Simulation summary

crystal & space group & case & theory & remark & result \\
\hline
C interstitial at the asymmetric Σ27 (1 $\bar{4}$ 1)/($\bar{1}$1 $\bar{4}$ 5) grain boundary in bcc Mo (θ = 35.4°) & - & site ranked 43 of 67 by stability with a machine-learned interatomic potential (1 = most stable), 0.79 solute atoms/nm² & r2SCAN + Landauer transport & this method missed its lab check on pure metals' clean boundaries & solute contribution to the specific grain boundary resistance 0.103 fΩ m²; ASR (area-specific resistance) 1.05 fΩ m²; electron reflection coefficient R (mean), (1 $\bar{4}$ 1) side incidence 56.4 %; electron reflection coefficient R (mean), ($\bar{1}$1 $\bar{4}$ 5) side incidence 55.8 %; ballistic Landauer conductance per unit area 0.5355 ×10¹⁵ S/m² \\
dissociation of adsorbed Ni(CH$_2$CHCH) into Ni* and CH$_2$CHCH* on Ni/Si-terminated NiSi(111) & - & - & rev-vdW-DF2 & the saddle has no imaginary mode on a rigid slab & Ni-C bond length in the transition state (breaking bond) 2.69 Å; net charge on the adsorbate at the saddle point (Bader partitioning) -1.64 e; ZPE difference between transition state and initial state -0.01 eV \\
bixbyite In2O3 & Ia-3 & Sc on In's site, C2-symmetric In site, neutral, 1e20 defects/cm³ & r2SCAN + T-matrix and Boltzmann transport & this method missed its lab check & ⟨τ$_{ph}$-def⁻¹⟩ at 0.5 THz (mass difference only) 0.0057 ns⁻¹; ⟨τ$_{ph}$-def⁻¹⟩ at 1 THz (mass difference only) 0.086 ns⁻¹; ⟨τ$_{ph}$-def⁻¹⟩ at 1.5 THz (mass difference only) 0.42 ns⁻¹; ⟨τ$_{ph}$-def⁻¹⟩ at 2 THz (mass difference only) 1.3 ns⁻¹; ⟨τ$_{ph}$-def⁻¹⟩ at 3 THz (mass difference only) 6.8 ns⁻¹; ⟨τ$_{ph}$-def⁻¹⟩ at 4 THz (mass difference only) 26 ns⁻¹ \\
reaction AlH(MeCp)* → Al(MeCp)* + H* on Al/Sc-terminated Al3Sc(111) & - & - & harmonic transition-state theory on optB88-vdW//rev-vdW-DF2 & the same calculation in rev-vdW-DF2 missed its lab check on barriers & log10 of the forward rate constant in s⁻¹ at 200 °C 11.0; log10 of the forward rate constant in s⁻¹ at 300 °C 11.4; log10 of the forward rate constant in s⁻¹ at 400 °C 11.7; lg(k$_{rev}$/s⁻¹) at 300 °C, site-normalised, unit coverages 10.1 \\
rhodium aluminide & Pm$\bar{3}$m & glide on (112) with slip vector 1/2[11$\bar{1}$] & RPBE on r2SCAN geometries & not checked against measurements; the energy rises all the way to the end & unstable stacking fault energy γ$_{usf}$ with relaxation only normal to the slip plane 1356 mJ/m² \\
the gas-phase dissociation AlMe(SH)⁻ → Al(SH) + CH3⁻ & - & - & ωB97M-V//ωB97X-D3(BJ) & not checked against measurements & E$_{diss}$ at 0 K 3.02 eV \\
CH$_3$CH(CH$_3$)CH$_2$C(CH$_3$)CH$_3$ adsorbed on the Ru (10$\bar{1}$1) facet & - & - & RPBE//rev-vdW-DF2 & the same calculation in rev-vdW-DF2 missed its lab check & formation energy referenced to gas-phase CH$_4$ and H$_2$ 6.24 eV \\
electron-impact ion-pair formation from gas-phase B(CF$_3$)Cl$_2$ giving B(CF$_3$)Cl⁺ and Cl⁻ & - & - & ωB97M-V//ωB97X-D3(BJ) & not checked against measurements & E$_{th}$ (thermochemical, 0 K) 9.77 eV \\